Calculated properties

## N2O adsorbed on Si(110), with one H on each top Si atom, coverage 0.80 per nm², intact
r2SCAN+rVV10 results
remark: at best metastable, as a reacted form is lower in r2SCAN+rVV10
surface deformation energy: 0.00 eV
deformation energy of the adsorbate: 0.00 eV
interaction energy between the distorted adsorbate and distorted surface: -0.15 eV
Ec^nl contribution to E_ads: -0.09 eV
ΔZPE of adsorption: 0.01 eV
maximum harmonic frequency of the adsorbate: 2336 cm^-1

## gaseous Ir(N2)⁻, singlet, anion of: (dinitrogen)iridium
ωB97X-D3(BJ) results
remark: a ground state's spin is unsure
zero-point energy EZP: 0.219 eV

## monoclinic HfO2(-111) with hydroxyl coverages of 2.3 OH/nm² (terminal) and 2.3 OH/nm² (bridging), reaction O-H* + Hf(NMe2)4 → O-Hf(NMe2)3* + HNMe2 (first ligand exchange), 1.31 nm² cell
r2SCAN+rVV10 results
remark: not checked against measurements
adsorption energy prior to reaction, negative for binding: -3.12 eV
net reaction energy including product desorption, from separated reactants to separated products: -3.52 eV
reaction energy excluding product desorption (separated reactants to adsorbed products): -3.41 eV

## amorphous InGaZnO4, Zn atom (bonded to 4 O and 1 H; to 4 O without the defect; 1.65 Å from the defect) at an O vacancy holding two H (charge 0; as two H on metals; the missing O was bonded to 1 Ga and 2 Zn; nearest metals Zn at 1.5 Å, Zn at 2.7 Å, Zn at 2.8 Å, Zn at 3.5 Å and Ga at 3.5 Å)
r2SCAN results
remark: not checked against measurements; a learned potential made the glass; the structure isn't a minimum in HSE06; includes a lasting rearrangement of the glass; with the core hole its sign may differ
initial-state chemical shift of the Zn 1s binding energy from its mean in the defect-free film: -0.04 eV
initial-state chemical shift of the Zn 1s XPS binding energy from the same atom's defect-free value: 0.07 eV

## gaseous SnH2Et2
PBE0-D3(BJ) results
d(Sn-H), centre to ligand: 1.719 Å
d(Sn-C), centre to ligand: 2.156 Å
IAO charge on the central Sn: 0.82 e
QTAIM charge on the central Sn: 1.46 e

## 4H-SiC in P63mc, P on Si's site next to a vacancy of C, 4H polytype, charge +2, spin 1/2, on the quasi-cubic site of C and the quasi-cubic site of Si, about C3v symmetry, nucleus: C with 1 P at 1.81 Å and 3 Si at 1.91 to 1.93 Å, 1.81 Å from the atom with the most spin, mean of 3 alike
DD-PBE0 on HSE06 geometries results
isotropic ¹³C hyperfine coupling constant: 20.5 MHz
dipolar ¹³C hyperfine coupling constant T (A∥ = a_iso + 2T): 5.21 MHz
atomic spin population (Voronoi partitioning): 0.050 electrons

## bare W(110) slab, methoxo(methyl)bis(methylcyclopentadienyl)hafnium adsorbed on a full inhibitor layer of butylphosphonic acid (bound by BuPO3H2 → PC4H10O3* + ½ H2; 5.4 per nm²), less one molecule per cell,, 1.48 nm² cell
r2SCAN+rVV10 results
remark: not checked against measurements; the reference layer relaxed to a lower form
energy of molecular adsorption, with negative values meaning bound: -0.64 eV

## amorphous phase of SrTiO3, reaction Sr-O + H2O → Sr-OH + H-O of one molecule with one Sr-O bond, lowest found in a search over such bonds
r2SCAN on r2SCAN+rVV10 geometries results
remark: barely checked against measurements; a learned potential made the glass; probably about 0.2 eV too low, to judge by coupled cluster on molecules; the search is unsure in glasses with a metal; the attacked bond doesn't fully break
transition state energy ETS (referenced to the free gas and pristine glass): -0.85 eV